Calculated properties

When C12H12N2O2S2Zn (space group Fdd2) is calculated with r2SCAN+rVV10, the 2p orbital population per C atom (occupied states) is 2.7, the band center ε_2p − E_VBM of occupied C states is -6.01 eV, the 2p orbital population per O atom (occupied states) is 4.8, the band center ε_2p − E_VBM of occupied O states is -4.07 eV, the 3p orbital population per S atom (occupied states) is 4.5 and the band center ε_3p − E_VBM of occupied S states is -2.80 eV. When La3Ni4Sn2 (space group C2/m) is calculated with r2SCAN, the 5d orbital population per La atom (occupied states) is 2.2, the occupied La 5d band centre relative to EF is -2.21 eV, the 4f orbital population per La atom (occupied states) is 0.2, the occupied La 4f band centre relative to EF is -1.56 eV, the 3d orbital population per Ni atom (occupied states) is 8.9 and the occupied Ni 3d band centre relative to EF is -1.74 eV.